{"compound": "Cu2In3PtSc3", "space_group": "P-62m, No. 189", "method": "r²SCAN", "plasma frequency [eV]": 3.40, "rms Fermi velocity [×10⁵ m/s]": 4.09, "resistivity times mean free path [×10⁻¹⁶ Ω m²]": 18.0, "lowest plasma frequency [eV]": 2.31, "highest plasma frequency [eV]": 4.91, "resistivity times mean free path along best axis [×10⁻¹⁶ Ω m²]": 8.95}
{"compound": "BiGaIr2S6", "space_group": "P21/m, No. 11", "method": "r²SCAN", "bulk modulus [GPa]": 63}
{"compound": "Se4Sn3", "space_group": "R-3m, No. 166", "method": "r2SCAN+rVV10", "electrons per atom (filled shells, Sn 5s)": 1.7, "band centre from the Fermi level (filled shells, Sn 5s) [eV]": -6.53, "electrons per atom (filled shells, Sn 5p)": 1.9, "electrons per atom (filled shells, Se 4p)": 4.4, "band centre from the Fermi level (filled shells, Se 4p) [eV]": -3.35}
{"compound": "MgO5Zr2", "space_group": "Cmcm, No. 63", "method": "r²SCAN", "r2SCAN gap without the coupling [eV]": 4.92}